Calculated properties

| Formula | Space group | Method | Result |
|---|---|---|---|
| RbKCdSn | Amm2, No. 38 | DFT (r2SCAN) | energy of formation -0.3 eV per atom |
| Ca₂AgN | R3m, No. 160 | DFT (r2SCAN) | colour CIELAB (L*) 70; colour CIELAB (a*) 3; colour CIELAB (b*) 3; colour CIELAB (C*) 4 |